Computed values

1. the first transition state in the aqueous cleavage of the Si-Si bond of SiF3-Si(OH)3 (a cluster model of silicon) by water, 3 further explicit waters, in pure water, associative path; at this point: Si-O forms and 2 H transfers: ωB97M-V/SMD//B3LYP-D4 Wiberg index of the scissile Si–Si bond to the leaving group 0.80, IAO partial charge of the central Si 1.60 e, net atomic charge of the leaving Si from IAO population analysis 1.42 e, Wiberg bond index of the forming Si–O bond 0.54